Calculated properties

Crystal & Symmetry & System & Method & Remark & Surface energy γ [J m⁻²] \\
\hline
Mg6Ir2Ag & P-3m1 & (11-20) surface, 9.1 Å film & DFT (PBEsol) & - & 1.12 \\
intermetallic NbCu$_{2}$ & P6$_{3}$/mmc & (10$\bar{1}$0) surface, 8.4 Å thick layer & DFT (PBEsol) & - & 2.18 \\
CuBiO$_{3}$ (copper bismuth oxide) & Pnma & (100) surface, 9.9 Å thick layer & DFT (r2SCAN) & doubtful: it includes the strain energy of another functional's geometry & 0.43 \\
TaRh & P4/mmm & (101) surface, 9.1 Å film & DFT (r2SCAN) & doubtful: the cells may differ in a second way, such as a distortion that only some of them made, so their differences needn't come from the stated change & 2.50 \\
Ti4W & P21/m & (001) surface, 13.8 Å film & SevenNet-0 (machine-learned potential) & - & 2.23 \\
intermetallic IrSn$_{4}$ & P4/nbm & (100) surface, 6.3 Å thick layer & DFT-LDA & doubtful: it includes the strain energy of another functional's geometry & 0.75 \\
YZrP2 & R-3m & (10-10) surface, 7.7 Å film & hybrid DFT (HSE06) & doubtful: it includes the strain energy of another functional's geometry & 2.02 \\
LaCo$_{2}$As$_{2}$ (lanthanum cobalt arsenide) & I4/mmm & (101) surface, 3.7 Å thick layer & optB86b-vdW & doubtful: it includes the strain energy of another functional's geometry & 1.29 \\
Rh$_{2}$S$_{3}$ (rhodium sulfide) & Pbcn & (010) surface, 11.9 Å thick layer & HISS & doubtful: it includes the strain energy of another functional's geometry & 1.43 \\
BiTeS & C2/m & (110) surface, 8.2 Å thick layer & DFT (r2SCAN) & doubtful: it includes the strain energy of another functional's geometry & 0.24 \\
Sc$_{2}$Ti$_{2}$Sn$_{2}$N (scandium titanium tin nitride) & I4/mmm & (001) surface, 22.1 Å thick layer & r2SCAN+rVV10 & doubtful: it includes the strain energy of another functional's geometry & 0.90 \\
intermetallic MgPdAuZn & F$\bar{4}$3m & (110) surface, 11.1 Å thick layer & r2SCAN+SOC & - & 1.07 \\
intermetallic YSc$_{2}$Pd$_{3}$ & P4/mmm & (101) surface, 9.4 Å thick layer & vdW-DF3-opt2 & doubtful: it includes the strain energy of another functional's geometry & 1.65 \\
intermetallic MoFe$_{4}$ & I4/m & (110) surface, 9.0 Å thick layer & EAM (force field) & - & 1.76 \\
Al5P2Sb3 & R3m & (11-20) surface, 4.2 Å film & hybrid DFT (HSE06) & - & 0.50 \\
Al$_{4}$InP$_{3}$Sb$_{2}$ & R3m & (11$\bar{2}$0) surface, 8.2 Å thick layer & SOGGA & doubtful: it includes the strain energy of another functional's geometry & 0.64 \\
TiWB2 & Pmc21 & (010) surface, 9.0 Å film & PET-OMAD-S (machine-learned potential) & - & 3.98 \\
HgSb$_{2}$ (mercury antimonide) & I4$_{1}$/amd & (110) surface, 6.2 Å thick layer & PET-OMat-S (machine-learned potential) & - & 0.41 \\
intermetallic RuCo$_{2}$Al & Fm$\bar{3}$m & (110) surface, 8.2 Å thick layer & PET-OMat-S (machine-learned potential) & - & 1.95 \\
La2Pd2Ge & P4/mbm & (100) surface, 11.3 Å film & vdW-DF3-opt1 & doubtful: it includes the strain energy of another functional's geometry & 1.20 \\
Li2BaSrSb2 & P-3m1 & (11-20) surface, 7.2 Å film & PET-MAD-S 1.6+D3(BJ) (machine-learned potential) & - & 0.83 \\
intermetallic Ag$_{3}$Cu$_{2}$ & P4/nmm & (101) surface, 8.4 Å thick layer & hybrid DFT (HSE06) & doubtful: it includes the strain energy of another functional's geometry & 1.02 \\
RuB (ruthenium boride) & P6$_{3}$/mmc & (10$\bar{1}$0) surface, 12.3 Å thick layer & WC & doubtful: it includes the strain energy of another functional's geometry & 2.35 \\
Sc6MnAs2 & P-62m & (10-10) surface, 6.2 Å film & hybrid DFT (HSE06) & doubtful: it includes the strain energy of another functional's geometry & 1.10 \\
intermetallic SrCaAg$_{2}$ & P4/mmm & (110) surface, 8.0 Å thick layer & r2SCAN+D3(BJ)-ATM & - & 0.73 \\
CrMnCoSi (chromium manganese cobalt silicide) & F$\bar{4}$3m & (110) surface, 5.9 Å thick layer & DFT (r2SCAN) & - & 1.57 \\
TiAu4 & I4/m & (101) surface, 13.5 Å film & DFT (r2SCAN) & - & 1.55 \\
intermetallic La$_{2}$Ni$_{2}$In & P4/mbm & (100) surface, 3.8 Å thick layer & DFT (PBEsol) & - & 1.10 \\
intermetallic Y$_{6}$PdBi$_{2}$ & P$\bar{6}$2m & (10$\bar{1}$0) surface, 7.2 Å thick layer & hybrid DFT (HSE06) & doubtful: it includes the strain energy of another functional's geometry & 0.82 \\
intermetallic In$_{2}$Au$_{2}$Sn & P$\bar{3}$m1 & (10$\bar{1}$1) surface, 10.1 Å thick layer & DFT (PBEsol) & - & 0.67 \\
BaAu$_{2}$SnSb (barium gold tin antimonide) & I$\bar{4}$m2 & (100) surface, 7.1 Å thick layer & hybrid DFT (HSE06) & doubtful: it includes the strain energy of another functional's geometry & 0.62 \\
Zr2CrN3 & Immm & (010) surface, 4.5 Å film & hybrid DFT (HSE06) & doubtful: it includes the strain energy of another functional's geometry & 1.04 \\